Simulation summary

| formula | symmetry | case | theory | result |
|---|---|---|---|---|
| AgTiCo6C2 | P4/mmm | on the lattice of MgTiCo6C2 | DFT-PBEsol | ⟨dNN⟩ 2.007 Å; avg. NN distance at the Ag site (12 neighbors) 2.703 Å |
| Pb2Sn2I7Br | - | sheet, +2% biaxial strain in its plane | DFT-PBE | ⟨dNN⟩ 3.187 Å; thickness between the outermost atoms 3.665 Å; distance from iodine to the closest atom in its first coordination shell 3.226 Å; d_max from I to its first coordination shell 3.298 Å |
| Mn3FeSi4 | R3 | +4.5% shear strain between [1-100] and [0001] | DFT-PBEsol | ⟨dNN⟩ 2.258 Å; distance from silicon to the closest atom in its first coordination shell 2.242 Å; d_max from Si to its first coordination shell 2.817 Å |
| Au3Ag4In5 | Cm | -2.25% biaxial strain in the (010) plane, other dimensions held | DFT-r2SCAN | ⟨dNN⟩ 2.772 Å; distance from gold to the closest atom in its first coordination shell 2.692 Å; d_max from Au to its first coordination shell 3.003 Å |
| SnZrF6 | - | two-dimensional (2D) nanosheet, -0.5% biaxial strain in its plane | DFT-PBE | ⟨dNN⟩ 2.083 Å; thickness between the outermost atoms 4.463 Å; distance from zirconium to the closest atom in its first coordination shell 2.053 Å; d_max from Zr to its first coordination shell 2.229 Å |
| CoAgCu2Al6 | P3m1 | +1.6% uniaxial strain along [0001], other dimensions held | DFT-PBEsol | ⟨dNN⟩ 2.444 Å; distance from copper to the closest atom in its first coordination shell 2.444 Å; d_max from Cu to its first coordination shell 2.891 Å |
| ordered Ge1.5Si1.5N4 | C2 | on the lattice of Zr3Si3N8 | DFT-r2SCAN | ⟨dNN⟩ 1.827 Å; avg. NN distance at the Ge site (4 neighbors) 1.937 Å |
| Nb5N6 | P6_3/mcm | +3.6% uniaxial strain along [11-20], other dimensions held | DFT-PBEsol | ⟨dNN⟩ 2.148 Å; distance from niobium to the closest atom in its first coordination shell 2.130 Å; d_max from Nb to its first coordination shell 2.217 Å |
| YReFe2Si2 | Cmmm | on the lattice of YReRu2Si2 | DFT-PBE | ⟨dNN⟩ 2.553 Å; avg. NN distance at the Fe site (8 neighbors) 2.601 Å |
| BiSe2 | C2/m | on the lattice of BiS2 | r²SCAN+D3(BJ) | ⟨dNN⟩ 2.625 Å; Se-site bond distance averaged over the first neighbor shell 2.700 Å |
| Mg3CdTe4 | P-43m | +2.25% shear strain between [001] and [110] | DFT-PBE | ⟨dNN⟩ 2.817 Å; distance from cadmium to the closest atom in its first coordination shell 2.862 Å; d_max from Cd to its first coordination shell 2.875 Å |
| CdHgAsI | R3m | +2.25% biaxial strain in the (11-20) plane, other dimensions held | DFT-PBE | ⟨dNN⟩ 2.721 Å; distance from iodine to the closest atom in its first coordination shell 3.075 Å; d_max from I to its first coordination shell 3.419 Å |
| CaMg4Sc | F-43m | on the lattice of CaMg4Y | DFT-PBEsol | ⟨dNN⟩ 3.193 Å; avg. NN distance at the Sc site (16 neighbors) 3.593 Å |
| ZrTiVSi3 | Amm2 | +2.25% shear strain between [001] and [010] | DFT-r2SCAN | ⟨dNN⟩ 2.613 Å; distance from zirconium to the closest atom in its first coordination shell 2.751 Å; d_max from Zr to its first coordination shell 2.915 Å |
| half-Heusler YNiBi | F-43m | +3% biaxial strain in the (001) plane, other dimensions held | DFT-PBEsol | ⟨dNN⟩ 2.823 Å; distance from yttrium to the closest atom in its first coordination shell 2.823 Å; d_max from Y to its first coordination shell 2.823 Å |
| ordered Sn0.25Si0.75O2 | Cmmm | on the lattice of GeSi3O8 | DFT-PBE | ⟨dNN⟩ 1.784 Å; avg. NN distance at the Sn site (6 neighbors) 1.975 Å |
| BaFe2PSb | I4mm | on the lattice of BaFe2PAs | DFT-PBEsol | ⟨dNN⟩ 2.420 Å; avg. NN distance at the Sb site (4 neighbors) 2.434 Å |
| W3MoO12 | P4/mmm | +2.25% shear strain between [100] and [001] | DFT-r2SCAN | ⟨dNN⟩ 1.901 Å; distance from tungsten to the closest atom in its first coordination shell 1.902 Å; d_max from W to its first coordination shell 1.907 Å |
| CuFeV2O7 | C2 | +2.4% biaxial strain in the (010) plane, other dimensions held | DFT-PBEsol | ⟨dNN⟩ 1.779 Å; distance from iron to the closest atom in its first coordination shell 1.971 Å; d_max from Fe to its first coordination shell 2.090 Å |
| In3Sn2 | Fmmm | +2.4% biaxial strain in the (001) plane, other dimensions held | DFT-PBEsol | ⟨dNN⟩ 3.319 Å; distance from tin to the closest atom in its first coordination shell 3.319 Å; d_max from Sn to its first coordination shell 3.491 Å |
| Li5SbO | F-43m | on the lattice of Li5BiO | DFT-PBEsol | ⟨dNN⟩ 2.134 Å; avg. NN distance at the Sb site (16 neighbors) 3.276 Å |
| NbW2Mo | Pmmm | -1.5% biaxial strain in the (001) plane, other dimensions held | DFT-PBE | ⟨dNN⟩ 2.726 Å; distance from niobium to the closest atom in its first coordination shell 2.726 Å; d_max from Nb to its first coordination shell 2.769 Å |
| TaN | P-6m2 | on the lattice of WN | DFT-PBE | ⟨dNN⟩ 2.202 Å; avg. NN distance at the Ta site (6 neighbors) 2.202 Å |
| ordered Hg0.5Zn0.5Se0.5Te0.5 | R3m | +2.4% biaxial strain in the (0001) plane, other dimensions held | DFT-PBE | ⟨dNN⟩ 2.619 Å; distance from selenium to the closest atom in its first coordination shell 2.487 Å; d_max from Se to its first coordination shell 2.763 Å |
| ScBN2 | Cm | on the lattice of AlBN2 | rev-vdW-DF2 | ⟨dNN⟩ 1.670 Å; Sc-site bond distance averaged over the first neighbor shell 2.137 Å |
| Cs2CdZnO3 | Pc | +3% biaxial strain in the (100) plane, other dimensions held | DFT-PBEsol | ⟨dNN⟩ 2.283 Å; distance from cesium to the closest atom in its first coordination shell 2.831 Å; d_max from Cs to its first coordination shell 3.188 Å |
| La2GeBr2 | - | two-dimensional (2D) nanosheet, +2.4% biaxial strain in its plane | DFT-r2SCAN | ⟨dNN⟩ 3.115 Å; thickness between the outermost atoms 6.779 Å; distance from bromine to the closest atom in its first coordination shell 3.128 Å; d_max from Br to its first coordination shell 3.128 Å |
| indium monotelluride | - | two-dimensional (2D) nanosheet, +1% biaxial strain in its plane | DFT-PBE | ⟨dNN⟩ 2.859 Å; thickness between the outermost atoms 5.557 Å; distance from tellurium to the closest atom in its first coordination shell 2.894 Å; d_max from Te to its first coordination shell 2.894 Å |
| baddeleyite-type hafnium dioxide | - | +1.5% biaxial strain in the (001) plane, other dimensions held | DFT-PBEsol | ⟨dNN⟩ 2.088 Å; distance from hafnium to the closest atom in its first coordination shell 2.054 Å; d_max from Hf to its first coordination shell 2.262 Å |
| RuCuAg | I4mm | +1.5% biaxial strain in the (110) plane, other dimensions held | DFT-PBEsol | ⟨dNN⟩ 2.628 Å; distance from silver to the closest atom in its first coordination shell 2.640 Å; d_max from Ag to its first coordination shell 2.901 Å |
| indium monosulfide | - | two-dimensional (2D) nanosheet, +1.5% uniaxial strain along a shortest lattice vector | DFT-PBEsol | ⟨dNN⟩ 2.517 Å; thickness between the outermost atoms 5.135 Å; distance from sulfur to the closest atom in its first coordination shell 2.517 Å; d_max from S to its first coordination shell 2.525 Å; in-plane lateral strain -0.463 % |
| cadmium germanium phosphide | R3m | on the lattice of PbGeP2 | PBE+D3(BJ) | ⟨dNN⟩ 2.364 Å; avg. NN distance at the Cd site (3 neighbors) 2.404 Å |